bcc Na, biaxial ε_∥ = -2.25%, (111) plane / HISS (remark: doubtful: differences from other cells or methods may come from unequal k-meshes, smearings or other settings) / mean in-plane stress, positive in tension -0.445 GPa
AgAuSn8 (C222, No. 21), biaxial ε_∥ = +2%, (100) plane / optB88-vdW / mean in-plane stress, positive in tension 1.522 GPa
Pb3CdTe4 (Pmmm), -2% biaxial strain in the (001) plane / r²SCAN / mean in-plane stress, positive in tension -1.870 GPa
SiGeO4 (Cc), +1.6% biaxial strain in the (001) plane, other dimensions held / rigid-ion Morse (force field) (remark: doubtful) / mean in-plane stress, positive in tension 4.317 GPa